Simulation summary

- cubic Cs4MoS4 (space group P-43m, #215): AM05 formation energy -1.0 eV/atom
- Ca2Fe2Ge2N (space group C2/m): MS-PBEl (remark: doubtful: it includes the strain energy of another functional's geometry) formation energy -0.5 eV/atom
- cubic Sr2HgSn (space group Pm-3m, #221): PET-OMAD-S (machine-learned potential) formation energy -0.6 eV/atom
- Ir2Ni (space group Cmcm): MACE-MPA-0 (machine-learned potential) formation energy 0.0 eV/atom
- tetragonal MnRh2Cd4 (space group P4/mmm, #123): hybrid DFT (HSE06) formation energy -0.2 eV/atom
- orthorhombic UMo2 (space group Cmcm, #63): DFT-LDA formation energy 0.3 eV/atom
- tetragonal ordered Hg0.5Zn0.5Se0.25Te0.75 (space group P-4m2, #115): hybrid DFT (HSE06) formation energy -0.5 eV/atom
- tetragonal AuTlTe2 (space group I-42d, #122): DFT (PBEsol) formation energy -0.1 eV/atom
- orthorhombic ordered Cd0.25Zn0.75Se0.75Te0.25 (space group Ima2, #46): DFT (r2SCAN) formation energy -0.7 eV/atom
- monoclinic ordered Ge0.5Sn0.5S0.5Te0.5 (space group P2/m, #10): AM05 (remark: doubtful: it includes the strain energy of another functional's geometry) formation energy -0.3 eV/atom
- monoclinic Sn4Zn3PbSe2Te6 (space group Pm, #6): DFT (r2SCAN) (remark: doubtful: it includes the strain energy of another functional's geometry) formation energy -0.3 eV/atom
- rhombohedral Ca2Ir3Pb (space group R-3m, #166): vdW-DF-cx (remark: doubtful: it includes the strain energy of another functional's geometry) formation energy -0.2 eV/atom
- Cd2TiO4 (space group P4322): MACE-MPA-0 (machine-learned potential) formation energy -2.1 eV/atom
- tetragonal Ca4Fe4P4CN3 (space group I4mm, #107): r2SCAN-L (remark: doubtful: it includes the strain energy of another functional's geometry) formation energy -0.8 eV/atom
- Ag3GaTe4 (space group I-42m): vdW-DF-cx (remark: doubtful: it includes the strain energy of another functional's geometry) formation energy 0.0 eV/atom
- tetragonal YTeF (space group P4/nmm, #129): SevenNet-l3i5 (machine-learned potential) formation energy -2.5 eV/atom